Computed values

zinc blende Sn0.5Ge0.5; DFT (PBE); Voigt–Reuss–Hill shear modulus: 29.36 GPa; modulus of elasticity (Hill average): 72.13 GPa; c11: 73.25 GPa; c12: 29.80 GPa; c44: 35.92 GPa
Ba2BiTaO6 (Pmm2); DFT (PBEsol); atomic volume: 17.4 A^3/atom
Pt2AgZn (#123); r2SCAN meta-GGA; lowest zone-center optical phonon frequency (negative if imaginary): 69.06 cm-1
alpha-quartz SiO2; r2SCAN meta-GGA; total-energy difference E − E_P6222: -10.34 meV/atom
CuMn2BiSe4 (#8), +1% axial strain in the [010] direction; DFT (PBEsol); calculated E_g (direct): 0.725 eV
HfNBr, sheet, +3% biaxial strain in its plane; DFT (PBE); lowest zone-center optical phonon frequency (negative if imaginary): 49.30 cm-1
NaLiY2S4 (P-1), P-1 order; r2SCAN meta-GGA; ρ_calc: 3.257 g/cm3; nearest-neighbor distance averaged over all atoms: 2.661 Å; a: 6.795 Å; b: 7.836 Å; cell length c: 7.885 Å
fcc Sn, +1.2% axial strain in the [111] direction; GFN1-xTB (tight binding); energy relative to the unstrained structure: 2.809 meV/atom; σ (uniaxial, tension positive): 3.684 GPa
TaRu3O8 (#65); MACE-MPA-0 (machine-learned potential); bulk elastic modulus: 211 GPa
antifluorite Ir2P; MACE-MPA-0 (machine-learned potential); Voigt–Reuss–Hill shear modulus: 118.2 GPa; modulus of elasticity (Hill average): 311.4 GPa; c11: 553.4 GPa; c12: 149.1 GPa; c44: 81.25 GPa; Poisson's ratio (Hill): 0.317
ordered Sc0.5In0.5N (#123), +2% axial strain in the [001] direction; r2SCAN meta-GGA; energy relative to the unstrained structure: 3.380 meV/atom; σ (uniaxial, tension positive): 4.368 GPa
19H-SiC (P3m1), +1% biaxial strain in the (10-10) plane; DFT (PBE); cell length c: 48.66 Å; ρ_calc: 3.104 g/cm3; nearest-neighbor distance averaged over all atoms: 1.901 Å; shortest center-to-vertex distance in the Si coordination polyhedron: 1.900 Å; first-shell Si bond distance (max.): 1.924 Å; strain along the (10-10) plane normal: -0.319 % [lab value: unstrained SiC (phase not stated): density = 3.22 g/cm³ (298 K); unstrained SiC (α, 19-layer, P3m1): a = 3.073, c = 47.75 Å]